DFT results

Crystal; Space group; Case; Theory; Remark; Result
Y2CoPt3Si4; P-4m2, No. 115; -; v2-sregTM; -; magnetic moment 0.09 μB per atom
Mg2Co3Ga; R-3m, No. 166; -; GGA-PBEsol; -; atomic volume 13.5 A^3/atom
cubic Laves phase ZrCr2; -; -; LDA+SOC; -; density of electronic states g(E) within roughly 0.2 eV on either side of the Fermi level 0.686 states/eV per atom
BaAl2HfO6; P21/c, No. 14; at 2.5 GPa; GGA-PBEsol; -; atomic volume 13.1 A^3/atom
W3S2Se2Te2; P3m1, No. 156; -; rev-vdW-DF2; -; atomic volume 21.8 A^3/atom
YCo2Sb2; I4/mmm, No. 139; -; LDA; -; atomic volume 18.2 A^3/atom
In3Ga3PSb5; Pmm2; -; GGA-PBEsol; -; formation enthalpy 0.02 eV/atom
TiMnO4; P21/c, No. 14; -; PBEsol+DMFT; -; "largest paramagnetic-state d-shell local moment at long times 2.936 Bohr magnetons; largest instantaneous d-shell magnetic moment 3.140 Bohr magnetons"
Gd2CN2O2; P-3m1, No. 164; -; SevenNet-l3i5 (machine-learned potential); -; atomic volume 14.8 A^3/atom
MoRuCo; P63/mmc, No. 194; -; GGA-PBEsol; -; density of electronic states g(E) within roughly 0.2 eV on either side of the Fermi level 0.671 states/eV per atom
Pt3Cu5; Cmmm, No. 65; -; r²SCAN; doubtful; density of electronic states g(E) within roughly 0.2 eV on either side of the Fermi level 0.513 states/eV per atom
TaW2Ga; Ama2, No. 40; -; AM05; -; density of electronic states g(E) within roughly 0.2 eV on either side of the Fermi level 0.432 states/eV per atom